{"compound": "Mn₃OF₅", "space_group": "C2/m", "method": "r2SCAN+U", "E_form [eV atom⁻¹]": -2.75}
{"compound": "Y2GaSe", "space_group": "Cmcm", "system": "temperature: 300, grain: 1", "method": "HSE06 hybrid DFT", "remark": "without scattering by electrons; metallic, and in good metals electrons carry most of the heat; the lattice part leaves out scattering by electrons, so may be too high", "lattice thermal conductivity along the most conductive direction at room temperature from the Boltzmann transport equation with HSE06 [W m⁻¹ K⁻¹]": 14.03, "average lattice thermal conductivity without isotope scattering at room temperature from the Boltzmann transport equation using HSE06 [W m⁻¹ K⁻¹]": 11.35, "a-axis lattice thermal conductivity at room temperature (BTE, HSE06) [W m⁻¹ K⁻¹]": 12.92, "κ_lat along the b axis at room temperature from the phonon Boltzmann equation in HSE06 [W m⁻¹ K⁻¹]": 6.15, "phonon thermal conductivity along c at room temperature from Boltzmann transport calculations with the HSE06 hybrid functional [W m⁻¹ K⁻¹]": 14.03}
{"compound": "LaHfSbO6", "space_group": "P312", "method": "phonons at Γ and the response to a field (r2SCAN)", "total (electronic + ionic) dielectric constant passed to AMSET": 16.7, "effective polar-optical-phonon (POP) energy [meV]": 57}
{"compound": "MgCrB₄(110) surface", "space_group": "Pbam", "method": "DFT (PBEsol)", "surface formation energy [J m⁻²]": 2.80}